DFT results

1. AsSeY(0 0 1) slab (Cmce): r2SCAN γ_surf 0.39 J m-2
2. Ge2LiSe4Y(2 2 -1) slab (Cm): r2SCAN γ_surf 0.35 J m-2
3. F3P(0 4 3) slab (Pnma): r2SCAN+rVV10 γ_surf 0.08 J m-2
4. BNi4Si(11-20) slab (P-6), without spin polarization: r2SCAN γ_surf 2.33 J m-2
5. Sn4SbPTe4 (C2/m), (201) surface: r2SCAN γ_surf 0.24 J m-2
6. In2PbSnBi2 (P-6m2), (21-30) surface: r2SCAN γ_surf 0.34 J m-2
7. Li2Te(11-23) slab (P63/mmc): r2SCAN+D4 γ_surf 0.27 J m-2
8. Au4BaK(10-13) slab (P6/mmm): r2SCAN γ_surf 0.46 J m-2
9. LiO4PtRh(0 1 1) slab (Imma): r2SCAN γ_surf 1.50 J m-2
10. RaS3Zr(30-31) slab (P63/mmc): r2SCAN+rVV10 γ_surf 0.54 J m-2
11. PdSe3Si(1 0 0) slab (C2/m): r2SCAN+rVV10 γ_surf 0.17 J m-2
12. LuSbS3 (Pnma), (001) surface: r2SCAN+rVV10 γ_surf 0.22 J m-2
13. Ag2F4Li3(10-11) slab (P3m1): r2SCAN γ_surf 0.57 J m-2
14. BN(3 3 1) slab (F-43m): r2SCAN+rVV10 (remark: may be polar) γ_surf 4.35 J m-2
15. BaLaN3Nb2O3(1 0 1) slab (P1): r2SCAN (remark: perhaps lowered by a distortion) γ_surf 1.26 J m-2
16. In5NaTe8(1 0 0) slab (I-4m2): r2SCAN+rVV10 γ_surf 0.33 J m-2
17. Cd2O8Te3(0 0 1) slab (P1): r2SCAN γ_surf 0.37 J m-2
18. Ag2Te3(10-11) slab (R-3m): r2SCAN+rVV10 γ_surf 0.46 J m-2
19. CuNb2Ti(1 1 2) slab (P4/nmm): r2SCAN γ_surf 2.17 J m-2
20. AsCs3Te3(1 1 1) slab (P21/c): r2SCAN+rVV10 γ_surf 0.24 J m-2
21. AgCdTiNbO6 (R3), (01-15) surface: r2SCAN (remark: may be polar) γ_surf 1.38 J m-2
22. AlNNd2O5Ti(1 0 0) slab (P21/m): r2SCAN+rVV10 γ_surf 1.73 J m-2
23. ScTi2B4C (P63/mmc), (10-14) surface: r2SCAN γ_surf 3.00 J m-2
24. Nb6Si5(0 3 1) slab (Ibam): r2SCAN γ_surf 2.16 J m-2